Calculated properties

## alpha-cesium lead chloride, at 2 GPa
DFT-PBE results
lattice constant a: 5.583 Å
density: 4.261 g/cm³
mean distance to the nearest neighbour: 3.023 Å
mean distance from the Cl site to its 2 nearest neighbours: 2.791 Å
experiment: CsPbCl3 (cubic perovskite, Pm-3m) at ambient pressure: a = 5.61 Å, density = 4.168 g/cm³ (323 K, X-ray)

## AlCu [No. 65], on the lattice of CoCu
DFT-PBE results
calculated band gap: 0.0 eV
experiment: unstrained AlCu (body-centered orthorhombic): band gap = 0 eV (metallic, no gap)